process TiCl4(CO)(g) + e⁻ → TiCl3(CO)(g) + Cl⁺(g) + 2e⁻
functional: r2SCAN-D4//ωB97X-D3(BJ)
remark: not checked against measurements
thermochemical threshold energy at 0 K: 16.57 eV